First-principles data

crystal; space group; system; method; theoretical band gap Eg [eV]
Sn2SeSO10; C2; at 6 GPa; DD-r2SCANH; 6.26
Al2Cu3Sr; P6/mmm; -; HSE06 hybrid DFT; 0.00